Calculated properties

Nb3Cl8 [P-3m1] by RPBE//rev-vdW-DF2 (remark: not checked against measurements; open d shells are described poorly without a U) → harmonic free energy of formation at 200 °C (from solid Nb and Cl2 gas at 1 bar) -0.882 eV/atom, harmonic free energy of formation at 300 °C (from solid Nb and Cl2 gas at 1 bar) -0.819 eV/atom, harmonic free energy of formation at 400 °C (from solid Nb and Cl2 gas at 1 bar) -0.757 eV/atom
ferroelectric orthorhombic (Pca2_1) Hf₀.₇₅Zr₀.₂₅O₂ with 1.56% uncompensated oxygen vacancies (per O site), stress-free boundary conditions, one quasirandom Hf₂₄Zr₈O₆₃ simulation cell, whole-cell polarization switching that swaps polar and spacer layers by r²SCAN+rVV10 (remark: not checked against measurements) → energy of the reversed state relative to the start, with the dopants left in place 7.8 meV per formula unit, spontaneous polarization (half the charge switched along c) 54.3 μC/cm²
gas-phase dissociative ionization e⁻ + WCpH2 → WH2⁺ (rearranged) + Cp + 2 e⁻ by r²SCAN-D4//ωB97X-D3(BJ) (remark: not checked against measurements; a ground state's spin is unsure) → thermochemical threshold energy at 0 K 12.44 eV
Al [Fm-3m], cleavage through a sheet of interstitial H in the (111) plane, 14.52 H per nm² or 1 per primitive cell of the plane, neutral cell, cut between atomic planes 2.30 Å apart by r²SCAN (remark: the guests by themselves already part the crystal) → rigid separation energy (at a rigid opening of 0.25 Å) 0.225 J/m², rigid separation energy (at a rigid opening of 0.4 Å) 0.456 J/m², rigid separation energy (at a rigid opening of 0.45 Å) 0.535 J/m², rigid separation energy (at a rigid opening of 0.65 Å) 0.837 J/m², rigid separation energy (at a rigid opening of 0.9 Å) 1.143 J/m², rigid separation energy (at a rigid opening of 1.4 Å) 1.512 J/m²
bare W(110), reaction Ru(EtCp)(NC4H4) → Ru(EtCp)* + NC4H4* (Ru(EtCp)(NC4H4) = (ethylcyclopentadienyl)(pyrrolyl)ruthenium), 1.13 nm² cell by rev-vdW-DF2//r²SCAN+rVV10 (remark: r2SCAN+rVV10 missed its lab check on barriers; a higher saddle may lie on the way) → transition-state energy (relative to the separated reactants) -3.77 eV
polar orthorhombic (Pca21) Hf0.5Zr0.5O2 with Ba on 3.12% of the cation sites and compensating vacancies on 1.56% of the O sites, (111) film at +1% biaxial strain, one quasi-random Zr16Hf15BaO63 cell by r²SCAN+rVV10 → effective coordination number of O 3.3, mean bond length of O 2.141 Å
strontium-doped ZrO₂ in the polar Pca2_1 phase, Sr on 6.25% of cation sites with compensating V_O on 3.12% of O sites, (001) layer biaxially strained by -2%, one Zr₃₀Sr₂O₆₂ quasirandom cell, no configurational averaging by GGA-PBEsol (remark: not checked against measurements) → lattice constant a 5.173 Å, lattice constant b 4.955 Å, lattice constant c 5.194 Å
one chromium atom on an unsupported 1T-phase HfSe₂ monolayer with one selenium vacancy on the upper side by rev-vdW-DF2 on r²SCAN+rVV10 geometries (remark: not checked against measurements; may not be converged; assumes that the spin changes freely) → barrier to pass through the sheet from where it lands (from above) 1.16 eV, barrier to pass through the sheet from where it lands (from below) 0.89 eV
the gas-phase dissociation dmp⁺ (rearranged) → (CH3)2NCH2CH2CH⁺ (rearranged) + H, parent molecule: 3-dimethylaminopropyl radical by ωB97M-V//ωB97X-D3(BJ) (remark: not checked against measurements) → dissociation energy at 0 K 4.13 eV
gas-phase dissociation SiMe3(acac)⁺ (in loosely held pieces) → SiMe2(acac)⁺ + CH3, acac: acetylacetonato by ωB97M-V//ωB97X-D3(BJ) (remark: not checked against measurements) → dissociation energy at 0 K 0.07 eV
one Au atom on suspended single-layer 1H-WSe₂ with a pair of neighbouring V_Se in the upper face by HSE06+rVV10 on r²SCAN+rVV10 geometries (remark: the same calculation in r2SCAN+rVV10 missed its lab check) → binding energy (at its deepest site, against the free atom, positive if bound) 3.31 eV, energy relative to the free atom (at the transition state for passing through) 1.45 eV, energy relative to an adatom on the pristine sheet (at its deepest site) -2.50 eV, energy relative to an adatom on the pristine sheet (at the transition state for passing through) 2.26 eV
the reaction PF2O* → PFO* + F* on Rh(211) by optB88-vdW//rev-vdW-DF2 (remark: not checked against measurements) → reaction energy (each species adsorbed separately) 0.03 eV